Simulation summary

DFT-r2SCAN gives a (101)-oriented surface of ordered Ba0.5Ca1.5Zn (No. 99) (Zn termination above Zn and BaCa) a work function of 3.12 eV.
DFT-r2SCAN predicts that a (010)-oriented surface of TiV7O12 (titanium vanadium oxide) (No. 1) (1.5 O (out of 2 O) termination above 2 O, 2 V and Ti) has a work function of 4.66 eV.
DFT-r2SCAN gives a (100)-oriented surface of Ir3Sn7 intermetallic (No. 229) (IrSn4 termination above Ir4Sn4) a work function of 4.41 eV.
DFT-r2SCAN gives the (10-10) surface of Zr6N (P-31m) (ending in 2 Zr over Zr2N) a work function of 3.09 eV.